r2SCAN meta-GGA run on a-InGaZnO4 (cooling rate 3 K/ps), O atom (bonded to 2 In and 1 Ga; 3.36 Å from the defect) at interstitial H (charge -1; as H on metal; nearest metals In at 1.8 Å, Ga at 1.9 Å, Ga at 2.5 Å, Ga at 2.8 Å and In at 3.8 Å) (remark: such values missed their lab check; a learned potential made the glass; usually not the lowest form at this charge; includes a lasting rearrangement of the glass) finished: NQCC C_Q for ¹⁷O = 5.31 MHz, quadrupole asymmetry parameter η = 0.55
transition-state theory on rev-vdW-DF2//r²SCAN+rVV10 run on amorphous SiO2 with 4.1 OH per nm², reaction O-H* + Ru(PhEt)(Et-chd) → O-Ru(PhEt)(Et-chd·H)* (Ru(PhEt)(Et-chd) = (1-ethyl-1,4-cyclohexadiene)(ethylbenzene)ruthenium) at a full inhibitor layer of acetic acid (bound by AcOH + OH* → C2H3O2* + H2O; 3.4 per nm²), 1.45 nm² cell, gas at 10 Pa (remark: not checked against measurements; a spectator ligand has slipped on or left its metal; an unconfirmed saddle; one patch of a glass that a learned potential made; the product can fall back, so it assumes a further step that takes 1 s; the slab has a lower form; with estimated vibrations) finished: log10 of net reaction events per site per second at 150 °C, disregarding competing reactions = -34.0, log10 of net reaction events per site per second at 250 °C, disregarding competing reactions = -30.7, log10 of net reaction events per site per second at 350 °C, disregarding competing reactions = -28.4